* Mn1 Pt1 S4 in #10: PBE magnetic moment per atom 0.5 μB per atom
* B2 iron monoaluminide, (110)-oriented surface, 8.1 Å thin film: PBE magnetic moment per atom 0.7 μB per atom
* beta-cobalt, (111)-oriented surface, 4.0 Å thin film: PBE magnetic moment per atom 1.7 μB per atom
* YNi3Rh2 in P6/mmm: rSCAN magnetic moment per atom 0.4 μB per atom
* Au2 Ti1 in #139: PBE magnetic moment per atom 0.1 μB per atom
* Au1 Cr1 O2 in #166, (11-20)-oriented surface, 4.6 Å thin film: vdW-DF-C09 magnetic moment per atom 0.8 μB per atom
* Co1 Ru3 in #44: PBE magnetic moment per atom 0.2 μB per atom
* Cd1 Sm1 in #221, (110)-oriented surface, 5.5 Å thin film: r²SCAN magnetic moment per atom 3.2 μB per atom
* La1 Mn1 Si2 in #63, (001)-oriented surface, 4.0 Å thin film: RPBE magnetic moment per atom 0.9 μB per atom
* Cr1 Nb1 Se4, sheet: PBEsol magnetic moment per atom 0.4 μB per atom
* monoclinic Cr3Se4, (001)-oriented surface, 5.7 Å thin film: PBE magnetic moment per atom 0.2 μB per atom
* Cl1 I1 Ni1 in #160, sheet, 3-layer: MS2 magnetic moment per atom 0.7 μB per atom